With r2SCAN ΔSCF on r2SCAN+rVV10 geometries, we obtain for a surface Co atom (bonded to 9 Co, and to Ti of the adsorbate; 0.1 Å below the adsorbate-free surface's top heavy atom; one of 2 alike) beside the adsorbed product of the step TiCl3* → TiCl2* + Cl* (earlier: TiCl4 dissociates at its bond to Cl) on bare Co(0001) (coverage 1.19 per nm²) (remark: its lab check passed, but had no case like this; the product may have lower forms; about the mean of a spin-split line) a core-level Co 2p3/2 binding-energy shift (relative to the substrate's own line) of 0.09 eV, an initial-state part of the Co 2p3/2 shift (relative to the substrate's own line) of -0.09 eV and a final-state (screening) part of the Co 2p3/2 shift (relative to the substrate's own line) of 0.18 eV.